Task: estimate the GFN1-xTB (tight binding) result for the point defect Li$_\text{Si}$ (next to 1 C) in Ge$_{5}$Si$_{2}$C$_{9}$ [No. 6] (12.5% Li) (remark: doubtful: it relaxed to a cell whose proportions differ from the given one's by over 8%).
Answer: density of states within about 0.4 eV of the Fermi level 0.199 states/eV per atom

Task: estimate the PBEsol result for Sr$_{4}$Ir$_{3}$PtSi$_{4}$ [No. 121].
Answer: density of states within about 0.4 eV of the Fermi level 0.443 states/eV per atom and energy of mixing from SrIrSi and SrPtSi in the P4/nmm structure -8.584 meV/atom

Task: estimate the PBEsol result for a neutral In-on-Ag antisite (11-fold site) in LaAg3In2 [P63/mmc] (36-atom cell).
Answer: density of states within about 0.4 eV of the Fermi level 0.406 states/eV per atom

Q: What does PBEsol give for SrPdSb [P63/mmc]?
A: The density of states within about 0.4 eV of the Fermi level is 0.585 states/eV per atom.

Q: What does r2SCAN give for Hf$_{2}$NbMo$_{3}$ [No. 166]?
A: The density of states within about 0.4 eV of the Fermi level is 0.675 states/eV per atom.

Task: estimate the PBEsol result for Hf substituting for Rh in RhSn2 [I4/mcm] (1 in 8).
Answer: density of states within about 0.4 eV of the Fermi level 0.423 states/eV per atom

Task: estimate the v2-sregTM result for Ca$_{2}$Au$_{3}$Zn$_{6}$ [No. 157].
Answer: density of states within about 0.4 eV of the Fermi level 0.408 states/eV per atom

Task: estimate the PBEsol result for a neutral Ag interstitial in Au3Ag2In3 [C2/m] (24-atom cell).
Answer: density of states within about 0.4 eV of the Fermi level 0.278 states/eV per atom